DFT results

Within DD-PBE0 on HSE06 geometries, C_O in α-quartz SiO₂ [P3₂21, #154] (defect charge -1, electron spin 1/2, point symmetry ~C1) is found to have a net unpaired spin on all carbon atoms combined of 0.81 electrons, a net unpaired spin on all oxygen atoms combined of 0.11 electrons and a net unpaired spin on all silicon atoms combined of 0.08 electrons.

Within collision-limit rate theory on CCSD(T)//ωB97X-D3(BJ), the gas-phase ligand-exchange reaction Zn(C₂H₅)₂ + AlH₃ → ZnH(C₂H₅) + AlH₂(C₂H₅) (remark: not checked against measurements; no saddle was found, and the real rate may be far lower) is found to have a log10 k∞ at 100 °C (upper limit, k∞ in cm³ molecule⁻¹ s⁻¹) of -9.4, a log10 k∞ at 200 °C (upper limit, k∞ in cm³ molecule⁻¹ s⁻¹) of -9.3, a log10 k∞ at 300 °C (upper limit, k∞ in cm³ molecule⁻¹ s⁻¹) of -9.3 and a log10 k∞ at 400 °C (upper limit, k∞ in cm³ molecule⁻¹ s⁻¹) of -9.2.

Co_C in Ti₃SiC₂ [P6₃/mmc, #194] was studied in RPBE on r2SCAN geometries (remark: not checked against measurements), where its solution energy of Co relative to bulk Co and diamond equals 4.18 eV.

Methoxo(methyl)bis(methylcyclopentadienyl)hafnium adsorbed on a full inhibitor layer of bis(dimethylamino)dimethylsilane (bound by SiMe2(NMe2)2 → SiC6H17N2* + ½ H2; 1.9 per nm²) on clean Ru(0001) (1.57 nm² periodic slab model) was studied in r2SCAN+rVV10, where its shortest carbon–hydrogen distance, from the molecule to an inhibitor equals 2.47 Å, its height of the precursor's Hf relative to the undisturbed layer's topmost non-H atom equals 2.1 Å and its net Bader charge on the adsorbed molecule equals -0.01 e.

Within PBE0-D3(BJ)/SMD//B3LYP-D4, Si nitride Si-N bond cleavage by F⁻ (SiF₃-NHSiH₃ cluster, water as solvent) (1 further explicit water, etchant at 1 mol/L, associative path) (remark: this method missed its lab check; with so few waters the separated reactants lie too high, so the etchant seems too reactive) is found to have a Gibbs energy change ΔG for forming the prereaction complex from the separated reactants at 25 °C of -0.5 kJ mol⁻¹, a ΔG of TS1 for Si-F bond formation at 25 °C with respect to the separate reactants of 9.2 kJ mol⁻¹, a free energy of intermediate 1 (adduct) at 25 °C with respect to the separated reactants of -68.9 kJ mol⁻¹, a Gibbs free energy of TS2 (Si–O bond formation with H transfer) relative to the separated reactants at 25 °C of -2.3 kJ mol⁻¹, a ΔG(separated reactants → adduct Int2) at 25 °C of -74.8 kJ mol⁻¹ and a G_rel of the 3rd TS (Si-N bond-breaking step, T = 25 °C, zero at isolated reactants) of -59.7 kJ mol⁻¹.

An O_C-N_C pair in C [Fd3̄m, #227] (charge +1, C3v symmetry, atom: the defect's N, with 3 C as neighbours) was studied in HSE06 at r2SCAN's lattice, where its ωE (stiffest axis, all other atoms clamped) equals 1000 cm⁻¹.

the symmetric tilt grain boundary (115)[11̄0] of C11b-type MoSi₂ was studied in r2SCAN + Landauer transport (remark: this method missed its lab check on pure metals' clean boundaries; sensitive to the cell, as the crystal has few channels; may not be converged), where its RA product equals 9.37 fΩ m², its mean electron reflection probability equals 56.1 % and its area-normalized Landauer conductance equals 0.05987 ×10¹⁵ S/m².

Within ωB97M-V//r2SCAN+rVV10, RuCp2 adsorbed on bare α-Al2O3(0001) (coverage 0.73 per nm², intact) (remark: not checked against measurements) is found to have a binding energy to the surface (negative if bound) of -1.44 eV.

An O atom (bonded to 3 In and 1 Zn at 2.01 to 2.28 Å) in amorphous indium gallium zinc oxide with an atomic ratio of In:Ga:Zn = 3:1:1 (quenched sample no. 3, free of defects) was studied in HSE06 on r2SCAN geometries (remark: such values missed their lab check; a learned potential made the glass), where its C_Q(¹⁷O) equals -3.11 MHz.

Within HSE06 on r2SCAN+rVV10 geometries, polar orthorhombic (Pca21) ZrO2 with Si on 6.25% of the cation sites (clamped to the polar phase's (001) plane at 0% biaxial strain, in its own lowest orientation, one quasi-random Zr30Si2O64 cell) (remark: not checked against measurements) is found to have a theoretical VBM–CBM gap (counting any defect levels) of 5.43 eV.

Within HSE06, Na/Ga co-substituted wurtzite ZnO with cation-site fractions of 8.33% Na and 8.33% Ga (cell and ions relaxed to zero stress, single Zn₄₀Na₄Ga₄O₄₈ SQS cell) (remark: this method missed its lab check) is found to have a theoretical VBM–CBM gap (counting any defect levels) of 2.28 eV.

An N atom (in C2H6N; bonded to 2 C, and to 2 La of the surface) of the adsorbed product of the step Hf(NMe2)4 → Hf(NMe2)3* + NMe2* on clean h-La₂O₃(0001) surface (θ = 0.83 nm⁻²) was studied in HSE06 ΔSCF on r2SCAN+rVV10 geometries (remark: its lab check passed, but had no case like this; the product may have lower forms; a little less sure, as it converged slowly), where its N 1s XPS peak position on a binding-energy scale zeroed at the adsorbate-free surface's vacuum level and calibrated with one measured line equals 401.94 eV.

An O atom (bonded to 2 Ga and 1 Zn; 3.90 Å from the defect) at interstitial H (charge +1; as a hydroxyl; nearest metals Ga at 2.3 Å, Zn at 2.4 Å, Ga at 3.3 Å, Zn at 3.3 Å and Zn at 3.4 Å) in amorphous indium gallium zinc oxide with an atomic ratio of In:Ga:Zn = 1:3:2 was studied in r2SCAN (remark: such values missed their lab check; a learned potential made the glass), where its C_Q(¹⁷O) equals 3.91 MHz and its electric-field-gradient (EFG) asymmetry η equals 0.26.

Within LDA, a 5-layer stack of BN in Ab Ba Ac Ba Ab stacking (stacking sequence read from the bottom up, capital letters denote anions) (remark: not checked against measurements) is found to have a theoretical VBM–CBM gap of 4.16 eV.

Within B3LYP-D4/C-PCM, the intermediate in the aqueous cleavage of the Si-C bond of SiF3-CH3 (a cluster model of a low-k organosilicate) by F⁻ (no further explicit waters, etchant at 1 mol/L, associative path; at this point: adduct) is found to have a r(Si–C_leaving) of 1.865 Å.

An Al atom (bonded to 8 Ti at 2.75 to 3.11 Å and 2 Hf at 3.01 to 3.22 Å; in the electrode's outer plane) in a stack of Ti₃AlC(001)/a-HfO₂/Ti₃AlC(001) MIM structure was studied in PBEsol ΔSCF on r2SCAN geometries (remark: atoms' shifts narrowly missed their lab check; one small model of the interface; the stack's own moments are left out; the frozen core made Al's shifts 12% off in test molecules), where its Al 2p BE shift vs. the electrode-interior average equals -0.18 eV, its initial-state ΔBE(Al 2p) vs. mean line in the electrode interior equals -0.06 eV and its Al 2p ΔBE (screening contribution, vs. electrode-interior average) equals -0.12 eV.

CoB [Pnma] (r2SCAN structure, axes b < c < a) was studied in LAK + Boltzmann transport with a constant mean free path (remark: not checked against measurements; it has a gap, or nearly one, in some functional, so may be no metal), where its orbital magnetoresistance with the field perpendicular to the current (three-axis average, field × mean free path = 100 T nm) equals 2.2 %, its orbital magnetoresistance with the field perpendicular to the current (three-axis average, field × mean free path = 1000 T nm) equals 110 %, its ordinary (orbital) longitudinal magnetoresistance averaged over three axes at a field–mean-free-path product of 100 T nm equals 0.51 % and its ordinary (orbital) longitudinal magnetoresistance averaged over three axes at a field–mean-free-path product of 1000 T nm equals 13 %.

the RhI₃/Rh(111) adsorption system was studied in r2SCAN+rVV10//rev-vdW-DF2 (remark: the same calculation in rev-vdW-DF2 missed its lab check on binding energies; the slab's lower magnetic state isn't used), where its harmonic Gibbs free energy of adsorption at 10 Pa and 200 °C equals -5.90 eV, its harmonic Gibbs free energy of adsorption at 10 Pa and 300 °C equals -5.60 eV and its harmonic Gibbs free energy of adsorption at 10 Pa and 400 °C equals -5.32 eV.

The reaction Cl* + H* → HCl(g) (recombinative desorption) at the two atoms of one dimer (Si-Cl and Si-H) on otherwise H-covered Si(001)-2×1, strained by −3.0% in its plane (2.22 nm² cell) was studied in HSE06-D3(BJ)//r2SCAN+rVV10 (remark: r2SCAN+rVV10 missed its lab check on barriers; the saddle may be that of another motion), where its energy barrier equals 2.70 eV, its reverse barrier from the adsorbed products equals 0.02 eV and its overall activation energy, largest rise from any state to a later one, with desorption included equals 3.02 eV.

Within RPBE//rev-vdW-DF2, the reaction Ta(CH3)2Cl2* → Ta(CH3)Cl2* + CH3* on Si-terminated TaSi2(10-12) (remark: the surface itself rearranges; the saddle has no imaginary mode on a rigid slab; the saddle is mainly another motion than the bond's breaking) is found to have a forward barrier Ea,fwd, referenced to the adsorbed reactant of 0.35 eV.

CH2NH adsorbed on Si-terminated PtSi(011) (axes b < a < c) was studied in rev-vdW-DF2, where its nearest surface Si distance from adsorbate C equals 1.97 Å, its nearest surface Si distance from adsorbate N equals 1.75 Å, its intra-adsorbate C–H bond length equals 1.10 Å, its intra-adsorbate C–N bond length equals 1.49 Å and its intra-adsorbate N–H bond length equals 1.02 Å.

Within ωB97M-V//ωB97X-D3(BJ), the gas-phase dissociative electron attachment e⁻ + WO2H(OiPr) → WO2H⁻ + OiPr (remark: not checked against measurements; a ground state's spin is unsure; spin-contaminated) is found to have a thermodynamic threshold energy at 0 K of 2.91 eV.

The reaction SiH4(g) + H* → SiH3* + H2(g) (exchange with a surface group; the molecule's Si atom gives one of its own H atoms to the leaving group, and takes the surface's) at a surface Ga atom on GaN (0001) face covered with adsorbed hydrogen (fractional H surface coverage 0.75, slab supercell with 1.05 nm² surface area per side) was studied in ωB97M-V//r2SCAN+rVV10 (remark: not checked against measurements), where its adsorption energy before reaction (negative if bound) equals -0.63 eV, its reaction energy from separated reactants to separated products equals -0.15 eV, its reaction energy from separated reactants to adsorbed products, before desorption equals -0.41 eV and its desorption energy of the gaseous product equals 0.26 eV.

Within one-shot HSE06 on r2SCAN+rVV10 orbitals and geometries, a free-standing (111) film of 5 cation layers cut from polar orthorhombic (Pca21) HfO2 (polar axis c, with 1 H2O taken up on each face per 45 Å² cell) (remark: not checked against measurements; sensitive to the arrangement of H) is found to have an ionization potential change ΔI compared with the bare slab (bulk valence band top to vacuum level, both faces averaged) of -0.07 eV.

The reaction P-O + H2 → P-H + H-O of one molecule with one P-O bond in Si₃₂P₄O₇₄ supercell representing PSG with Si/P = 8 (attack on P bonded to 4 O, cleaving one typical 1.59 Å bond to O that bridges 2 P at 133°) was studied in transition-state theory on r2SCAN+rVV10 (remark: not checked against measurements; the glass is a bond-switching model; the highest of 2 saddles; the H passes by way of another atom; a higher saddle may lie on the way; no tunnelling or back reaction), where its log₁₀(k0/s⁻¹) at 25 °C, with the zero-point term absorbed into the prefactor k0 equals 10.9, its intrinsic rate constant at 400 °C with the molecule in place at the bond (log10 of the value in s⁻¹) equals -7.4, its decadic logarithm of the rate in s⁻¹, normalised per bond, with the dissolved molecules in equilibrium with 1 bar of gas at 400 °C equals -11.7, its log₁₀(k0/s⁻¹) at 400 °C, with the zero-point term absorbed into the prefactor k0 equals 10.9, its intrinsic rate constant at 900 °C with the molecule in place at the bond (log10 of the value in s⁻¹) equals 0.2 and its decadic logarithm of the rate in s⁻¹, normalised per bond, with the dissolved molecules in equilibrium with 1 bar of gas at 900 °C equals -4.0.

acetylacetone (enol) adsorbed on hydroxylated bixbyite In2O3(111), with 3.4 bridging OH per nm² (coverage 0.56 per nm², reacted: split into C5H7O2 (on In) and H (on O), 1 O-H bond opened) was studied in ωB97M-V//r2SCAN+rVV10 (remark: not checked against measurements; other products may be lower), where its E_ads for reactive adsorption from the gas phase (negative if exothermic) equals -1.88 eV.

Within r2SCAN, P21/c Hf₀.₅Zr₀.₅O₂ co-doped with 6.25% Gd and 6.25% Sc on the cation sublattice, charge-compensated by vacancies on 3.12% of O sites (cell and ions relaxed to zero stress, single Hf₁₄Zr₁₄Gd₂Sc₂O₆₂ SQS cell) (remark: not checked against measurements) is found to have a shortest pseudocubic lattice parameter of 5.185 Å, a middle pseudocubic lattice parameter of 5.201 Å and a length of the longest pseudocubic cell edge of 5.344 Å.

O migration by the vacancy mechanism in zinc-blende ZnS [F-43m] (path: the lowest for long-range travel, on S's site, paired with a vacancy of S, charge 0) was studied in PBEsol (remark: a rival form or path lies close; not checked against measurements), where its ΔP_min, lowest principal value of the transition-state elastic dipole tensor less the orientational average of the ground-state one (P > 0 for expansion) equals 13.5 eV, its middle eigenvalue of ΔP = P_saddle − ⟨P_ground state⟩, with ⟨ ⟩ the average over orientations (positive for lattice expansion) equals 19.6 eV and its largest eigenvalue of ΔPij = Pij(saddle) − ⟨Pij(ground state)⟩ averaged over orientations (positive for lattice expansion) equals 25.3 eV.

Within ωB97M-V//PBE0-D3(BJ), the gas-phase reaction BCl2(OPh) → BCl2 + OPh (remark: not checked against measurements) is found to have a DH_298 (bond dissociation enthalpy) of 488.5 kJ mol⁻¹, a ΔrG (298 K, 1 bar) of 435 kJ mol⁻¹, a ΔrG (500 K, 1 bar) of 397 kJ mol⁻¹ and a ΔrG (700 K, 1 bar) of 359 kJ mol⁻¹.

Within PBEsol, 6-atom iridium cluster on the (110) surface of tungsten (unreacted with the surface) (remark: the same calculation in r2SCAN+rVV10 missed its lab check) is found to have an energy of the heaped or upright form less the flat-lying form of 3.35 eV.

Within rev-vdW-DF2, an adatom of O on free-standing monolayer PdS2 (pentagonal) (remark: not checked against measurements) is found to have a ΔHf(q = 0) vs O₂ gas of -1.07 eV.

AlMe3 adsorbed on bare tetragonal SrTiO3(001), TiO2-ended (coverage 0.83 per nm², reacted: split into AlCH3 (on O and Sr) and 2 × CH3 (on Ti), 2 Al-C bonds opened) was studied in HSE06-D3//r2SCAN+rVV10 (remark: not checked against measurements; the real surface's reconstruction is left out; counts from the monomer, though the vapour can be largely dimers; other products may be lower), where its E_ads for reactive adsorption from the gas phase (negative if exothermic) equals -3.61 eV.